Simulation summary

AlIn$_3$N$_2$As$_2$ (P3m1)
functional: GGA-PBE
remark: doubtful: the cell and its end members may not have kept one structure
excess enthalpy over a mechanical mixture of P3m1 Al$_2$NAs and P3m1 In$_2$NAs: 102.3 meV atom⁻¹

AlInNAs (P3m1)
functional: MACE-MPA-0 (machine-learned potential)
remark: doubtful: the cell and its end members may not have kept one structure
excess enthalpy over a mechanical mixture of P3m1 Al$_2$NAs and P3m1 In$_2$NAs: -20.96 meV atom⁻¹